| Formula | Space group | Functional | Remark | Result |
|---|---|---|---|---|
| In12Ga11Ge2P23 | Pmm2 | r2SCANh | - | formation enthalpy -0.4 eV/atom |
| LaYCdSe₄ (110) | Imma, no. 74 | r2SCAN+rVV10 | may be polar | surface formation energy 0.7 J m⁻² |
| CdSn₂As₂ | R3̄m, no. 166 | r2SCAN+rVV10 | - | shear elastic modulus 27 GPa; tensile modulus 70 GPa |
| CsTaTe₃ | P6₃/mmc, no. 194 | r2SCAN+rVV10 | - | formation enthalpy -0.7 eV/atom |